baddeleyite-type HfO<sub>2</sub>, calcium-tin pair (Ca<sub>Hf</sub>–Sn<sub>Hf</sub>), charge -1, spin 1/2, about C1 symmetry, nucleus: O with 1 O at 2.16 Å and 3 Hf at 2.16 to 2.18 Å, 2.16 Å from the atom with the most spin / r²SCAN on HSE06 geometries (remark: this charge is never the stable one; in a test radical the isotropic part was over 25% off the all-electron value) / isotropic ¹⁷O hyperfine coupling a: -92.2 MHz / axial ¹⁷O hyperfine coupling b (A∥ = a + 2b): -77.4 MHz
unmodified GaN (10-10) surface, ordered monolayer of the phosphonic acid C7H9O3P (R-PO(OH)2 → RPO3H* + H*, R = benzyl, H* on a surface anion), 4.06 molecules per nm², 2 per cell / optB88-vdW on rev-vdW-DF2 geometries (remark: this kind of calculation missed its lab check; such changes were mostly too negative; protons moved, so the layer isn't quite the equation's product) / change in work function on coating (the step in the vacuum level, with no band bending): 0.62 eV
Si-H oxidation in Si(SiH<sub>3</sub>)<sub>2</sub>(OH)-H by H<sub>2</sub>O<sub>2</sub> with HCl in water (Si cluster model), 3 further explicit waters, etchant at 1 mol/L, its parts already together, multistep oxidation / ωB97M-V/C-PCM//B3LYP-D4 (remark: this method missed its lab check) / Gibbs energy of the product complex relative to the separated reactants (25 °C): -429.6 kJ/mol
reaction HI* → H* + I* on Ru(0001) precovered with 2.9 tmm per nm², 1.02 nm² cell, tmm: trimethylenemethane / harmonic transition-state theory on r²SCAN+rVV10//rev-vdW-DF2 (remark: the same calculation in rev-vdW-DF2 missed its lab check on clean surfaces' barriers; any barrier to entering the layer is left out) / log10 of the reaction probability per collision from the gas (300 °C, if the layer doesn't block it): -1.3